Simulation summary

the aqueous equilibrium [RuF4(H2O)2] + F⁻ ⇌ [RuF5(H2O)]⁻ + H2O / ωB97M-V/SMD//B3LYP-D4 with 12 explicit outer waters (remark: this method missed its lab check; the method's mean absolute error on like measurements is 1.8 log units) / log₁₀ K_bind (25 °C): 1.3 / standard-state reaction Gibbs free energy (25 °C): -7.7 kJ mol⁻¹
unsupported (111) thin film of fluorite-structured CeO2 (Fm-3m) with 4 cation layers, nothing adsorbed on either face / r2SCAN+rVV10 (remark: not checked against measurements; the k-mesh can miss a band edge) / EA (bulk band edge, mean of both faces): 4.49 eV